Computed values

* aluminum at a Σ3 (110) twist grain boundary in body-centered cubic molybdenum, solute coverage 1.19 atoms/nm²: r²SCAN (remark: this method missed its lab check; the solute's site lies off the boundary plane) segregation energy at the most stable site, relative to the most stable site in bulk Mo (negative = bound) 0.02 eV